Simulation summary

1. Ir$_4$Pt$_5$ [I4/mmm, tetragonal], (100) surface, 16.5-Å-thick slab: r²SCAN calculated band gap 0.0 eV